Task: estimate the r²SCAN+rVV10 result for a surface Zr atom (bonded to 6 O, and to O of the adsorbate; 1.4 Å below the adsorbate-free surface's top heavy atom; one of 2 alike) beside reacted EtCOOH (split into C3H5O2 (on Zr) and H (on O)) on bare monoclinic ZrO2(-111) (coverage 0.75 per nm²) (remark: other products may be lower).
Answer: minimum Zr–O bond length 2.06 Å, maximum Zr–O bond length 2.22 Å and Zr–O(ads) bond length 2.18 Å